Calculated properties

pristine titanium (0001) substrate, O atom (in C5H7O; bonded to C, and to 3 Ti of the surface) of reacted acetylacetone (enol) (split into C5H7O (on Ti), O (on Ti) and H (on Ti)), 0.84 nm⁻² coverage by r2SCAN+rVV10 (remark: other products may be lower) → bond length O-C 1.53 Å, shortest bond length O-Ti (to the surface) 2.01 Å, longest bond length O-Ti (to the surface) 2.22 Å, height above the adsorbate-free surface's top heavy atom 1.3 Å
hydroxylated alpha-phase Al2O3 (0001) with 15.3 × 10¹⁴ bridging OH groups per cm², O atom (in C4H10AlO; bonded to C and Al; accepting an H bond from O) of the adsorbed product of the step O-AlEt2* + H2O2 → O-AlEt(OEt)* + H2O (earlier: AlEt3 monomer binds at O-H and loses Et as C2H6), 0.73 nm⁻² coverage by r2SCAN+rVV10 (remark: the product may have lower forms) → bond length O-C 1.41 Å, bond length O-Al 1.76 Å, hydrogen-bond length from H to its acceptor (accepted from O) 1.60 Å, height above the adsorbate-free surface's top heavy atom 2.2 Å
hydroxylated (-111) face of monoclinic-phase ZrO2 bearing 4.5 bridging OH groups per square nanometer, O atom (bonded to C, and to Zr of the surface) of intact adsorbed EtCOOH, 0.75 nm⁻² coverage by r2SCAN+rVV10 (remark: at best metastable, as a reacted form is lower; a bond of the surface opens) → bond length O-C 1.25 Å, bond length O-Zr (to the surface) 2.22 Å, height above the adsorbate-free surface's top heavy atom 0.7 Å
clean Cu2O(111), O atom (bonded to C; accepting an H bond from O) of intact adsorbed hexafluoroacetylacetone (enol), 0.81 nm⁻² coverage by r2SCAN+rVV10 (remark: another termination may be more stable; the surface is metastable, as it has a lower form; includes a rearrangement of the slab; at best metastable, as a reacted form is lower) → bond length O-C 1.24 Å, hydrogen-bond length from H to its acceptor (accepted from O) 1.61 Å, height above the adsorbate-free surface's top heavy atom 2.1 Å